First-principles data

| Compound | Space group | System | Functional | Energy difference ΔE with respect to the unstrained lattice [meV/atom] | Half-trace of the in-plane stress tensor (compression negative) [GPa] |
|---|---|---|---|---|---|
| zinc-blende CdSe | F-43m | +2.4% biaxial strain in the (001) plane, other dimensions held | DFT (PBEsol) | 9.567 | 2.384 |